Calculated properties

[r2SCAN+rVV10] Ba2LaAl2P4 [C2/m]: electrons per atom (filled shells, P 3p) = 4.2, band centre from the Fermi level (filled shells, P 3p) = -3.63 eV
[r2SCAN] NbW5Mo6 [Immm]: theoretical band gap with spin-orbit coupling = 0.00 eV